DD-RSH-CAM predicts that niobium replacing zirconium (Nb<sub>Zr</sub>) in strontium zirconate (SrZrO<sub>3</sub>) in Pnma has a transition level above valence band (+1/0) of 4.86 eV, a transition level below conduction band (+1/0) of 1.73 eV, a transition level above valence band (0/-1) of 5.37 eV, a transition level below conduction band (0/-1) of 1.22 eV, a transition level above valence band (-1/-2) of 5.95 eV and a transition level below conduction band (-1/-2) of 0.64 eV.
r²SCAN+rVV10 gives the (110) surface of Cd3ZnSe4 in P-43m (ending in Se over 2 Cd and, on the other side, ending in CdZnSe2 over Se) a mean surface energy of 0.48 J/m² and a mean tensile surface stress averaged over directions of 0.3 N/m.